First-principles data

When Sn-site Sb in NASICON-type RbSn2(PO4)3 (Wyckoff 6c, x = 0, y = 0, z = 0.34, in the chemical potential limit that most favors the defect) is calculated with r2SCAN with HSE06 band edges, the formation energy at the VBM for charge state 0 is 1.17 eV.
We ran r2SCAN with HSE06 band edges on V on Ga's site in Ga2Si2O7 [P21/c] (in the growth that favours it most) and found that its formation energy at the VBM for charge state 0 is 0.26 eV.